Calculated properties

When a (1 0 0)-oriented Na2HgSe2 surface [No. 139] (10.6 Å film) is calculated with MACE-MPA-0 (machine-learned potential), the specific surface energy is 0.32 J/m².

When a (1 1 0)-oriented Ni5Ge surface [No. 67] (4.0 Å film) is calculated with MACE-MPA-0 (machine-learned potential), the specific surface energy is 1.62 J/m².